Computed values

crystal & symmetry & case & method & conduction band minimum below the vacuum level [eV] \\
\hline
InAlSe2 & P-1 & (100) surface, 14.8 Å film & HSE06 & 3.7 \\
GaGeSe & R-3m & sheet, 2 layers & rVV10 & 5.0 \\
CuBiO2 & C2/m & (010) surface, 9.0 Å film & HISS & 2.9 \\
SnGe & P6₃mc, No. 186 & (10-10) surface, 15.0 Å film, hydrogen-capped & HSE06 & 3.9 \\
Na₃H₂I & - & (100) slab, about 9 Å thick (on the ordered crystal's own axes), with Ag for the outermost Na & HISS & 2.8 \\
ZrS₂ & R-3m, No. 166 & isolated sheet, 3 layers & rVV10 & 5.5 \\
Co₂CdF₆ & P-31m, No. 162 & (10-10) surface, 9.0 Å film & HSEsol & 3.5 \\
VNbO4 & C2/c & (010) surface, 10.0 Å film & HSE06 & 4.3 \\
HgCd₂MgTe₄ & P3m1, No. 156 & (11-20) surface, 4.6 Å film & HSE06 & 3.1 \\
AlNaSe₂ & I4/mcm, No. 140 & (100) surface, 15.1 Å film & HISS & 3.3 \\
TiHf₂S₅Se & - & isolated sheet & r2SCAN & 5.5 \\
pyrite-type SiN₂ & - & (110) surface, 7.9 Å film & r2SCAN & 4.9 \\
BeLiAs & P6₃mc, No. 186 & (11-20) surface, 3.8 Å film & rev-vdW-DF2 & 3.0 \\
AcTlSe2 & R-3m & (11-20) surface, 6.8 Å film & HSE06 & 2.8 \\
Zn₂Hg₂CdSe₅ & Imm2, No. 44 & (010) surface, 4.2 Å film & LDA & 3.9 \\
Li3LaAs2 & P-3m1 & (10-10) surface, 14.9 Å film & HSE06 & 3.4 \\